* tetragonal Cd2SnSe3 (space group I4/mmm), under biaxial strain of -2.4% in the (100) plane: PET-OMAD-S (machine-learned potential) strain energy per atom 8.777 meV atom⁻¹, mean biaxial stress (tension positive) -2.539 GPa
* orthorhombic CuYLaO4 (space group Aem2), under biaxial strain of +2.4% in the (010) plane: MACE-MPA-0 (machine-learned potential) strain energy per atom 10.23 meV atom⁻¹, mean biaxial stress (tension positive) 4.990 GPa
* γ-Sn3N4, shear strain of +1.8% between the [110] and [001] directions: PBE strain energy per atom 1.697 meV atom⁻¹, shear stress τ 2.232 GPa
* hexagonal AgMo2KC2 (space group P-6m2), ε_[0001] = -1.5%, uniaxial: SevenNet-l3i5 (machine-learned potential) strain energy per atom 1.722 meV atom⁻¹, stress along the uniaxial loading direction (positive for tension) -2.272 GPa
* rhombohedral Al3InO6 (space group R3), under biaxial strain of -0.75% in the (10-10) plane: MACE-MPA-0 (machine-learned potential) strain energy per atom 1.253 meV atom⁻¹, mean biaxial stress (tension positive) -2.825 GPa
* rhombohedral In4P3As (space group R3m), under biaxial strain of -1% in the (0001) plane: PET-OMAD-S (machine-learned potential) strain energy per atom 2.219 meV atom⁻¹, mean biaxial stress (tension positive) -1.352 GPa
* NiAuSn6Bi2 (space group C2), -1.5% biaxial strain in the (010) plane: PBEsol (remark: doubtful) strain energy per atom 4.280 meV atom⁻¹
* orthorhombic Ir2Mn5Mo (space group Amm2), +1.6% biaxial strain in (010), no Poisson relaxation: MACE-MPA-0 (machine-learned potential) strain energy per atom 5.237 meV atom⁻¹, mean biaxial stress (tension positive) 3.822 GPa
* orthorhombic AlGa3P4 (space group Amm2), under biaxial strain of +1% in the (001) plane: PET-OMAD-S (machine-learned potential) strain energy per atom 1.484 meV atom⁻¹, mean biaxial stress (tension positive) 1.164 GPa
* monoclinic Cr3MoO8 (space group P2/m), ε_[001] = -0.8%, uniaxial: PET-OMat-S (machine-learned potential) strain energy per atom 0.228 meV atom⁻¹, stress along the uniaxial loading direction (positive for tension) -0.772 GPa
* B1 MgTe, ε_[111] = +1%, uniaxial: PET-OMAD-S+D3(BJ) (machine-learned potential) strain energy per atom 0.502 meV atom⁻¹, stress along the uniaxial loading direction (positive for tension) 0.667 GPa
* orthorhombic CoB (space group Pnma), under biaxial strain of -0.75% in the (001) plane: PBEsol strain energy per atom 1.436 meV atom⁻¹, mean biaxial stress (tension positive) -4.163 GPa
* orthorhombic AlCuRu2 (space group Pmn21), under biaxial strain of +3% in the (001) plane: PET-OMAD-S (machine-learned potential) strain energy per atom 21.53 meV atom⁻¹, mean biaxial stress (tension positive) 9.269 GPa
* rhombohedral Al2GaInSe6 (space group R3), under biaxial strain of -1.2% in the (0001) plane: optB88-vdW strain energy per atom 2.900 meV atom⁻¹, mean biaxial stress (tension positive) -1.728 GPa
* lonsdaleite (C), under biaxial strain of -1.5% in the (10-10) plane: RPBE strain energy per atom 12.03 meV atom⁻¹, mean biaxial stress (tension positive) -19.53 GPa
* orthorhombic SnHfO4 (space group Cmmm), under biaxial strain of +2% in the (001) plane: PBEsol strain energy per atom 9.766 meV atom⁻¹, mean biaxial stress (tension positive) 6.496 GPa
* monoclinic AlIn3As4 (space group Cm), shear strain of +2.25% between the [001] and [010] directions: LDA strain energy per atom 1.413 meV atom⁻¹, shear stress τ 0.775 GPa
* zinc-blende CdTe, under biaxial strain of +0.75% in the (001) plane: r²SCAN strain energy per atom 0.407 meV atom⁻¹, mean biaxial stress (tension positive) 0.293 GPa
* rhombohedral Zr2BiNaO6 (space group R3), under biaxial strain of +2% in the (10-10) plane: MACE-MPA-0+D3(BJ) (machine-learned potential) strain energy per atom 6.779 meV atom⁻¹, mean biaxial stress (tension positive) 3.823 GPa
* tetragonal Ga4Na (space group I4/mmm), ε_[001] = +0.5%, uniaxial: PET-OMat-S (machine-learned potential) strain energy per atom 0.119 meV atom⁻¹, stress along the uniaxial loading direction (positive for tension) 0.363 GPa
* Sn2Si3Ge5 (space group I-4m2), -2.4% biaxial strain in the (001) plane: vdW-DF (remark: doubtful) strain energy per atom 10.27 meV atom⁻¹
* GeSiO4 (space group Cmmm), -2% uniaxial strain along [100]: PBEsol strain energy per atom 5.872 meV atom⁻¹, stress along the uniaxial loading direction (positive for tension) -10.62 GPa
* Ga2AlAs3 (space group I-4m2), +3% biaxial strain in the (001) plane: PET-MAD-S 1.6 (machine-learned potential) strain energy per atom 12.95 meV atom⁻¹, mean biaxial stress (tension positive) 2.975 GPa
* TiZrSe4, 2D slab, biaxially strained in plane by +0.5%: LDA strain energy per atom 0.390 meV atom⁻¹, avg. in-plane σ_2D (tension > 0) 0.431 N/m
* orthorhombic Ni3CoSi8 (space group Cmmm), ε_[001] = -1.5%, uniaxial: GFN1-xTB (tight binding) strain energy per atom 0.547 meV atom⁻¹, stress along the uniaxial loading direction (positive for tension) -0.468 GPa
* W2S3Se, sheet, +1% uniaxial strain in its plane, at right angles to a shortest lattice vector, other dimensions held: CHGNet 0.3.0+D3(BJ) (machine-learned potential) strain energy per atom 0.991 meV atom⁻¹, in-plane uniaxial stress (+ tensile, − compressive) 1.010 N/m
* tetragonal Bi4MnHfCa2 (space group P-4m2), under biaxial strain of +0.75% in the (001) plane: SevenNet-0 (machine-learned potential) strain energy per atom 0.618 meV atom⁻¹, mean biaxial stress (tension positive) 0.452 GPa
* orthorhombic Sb2Se3 (space group Pnma), under biaxial strain of +1.5% in the (100) plane: PBE+D3(BJ) strain energy per atom 2.863 meV atom⁻¹, mean biaxial stress (tension positive) 1.164 GPa
* LaYO3 (space group P3m1), -1.5% biaxial strain in the (10-10) plane: LDA strain energy per atom 2.449 meV atom⁻¹, mean biaxial stress (tension positive) -1.841 GPa
* WSSe, 2D slab, biaxially strained in plane by -0.5%: GFN1-xTB (tight binding) strain energy per atom 0.620 meV atom⁻¹, avg. in-plane σ_2D (tension > 0) -0.662 N/m
* monoclinic NiCo2 (space group Cm), +3% strain along [001], no Poisson relaxation: EAM (force field) strain energy per atom 8.098 meV atom⁻¹, stress along the uniaxial loading direction (positive for tension) 6.972 GPa
* In3GaTe2Se2 (space group P3m1), +2% uniaxial strain along [1-100]: PBE+D3(BJ) strain energy per atom 1.852 meV atom⁻¹, stress along the uniaxial loading direction (positive for tension) 1.071 GPa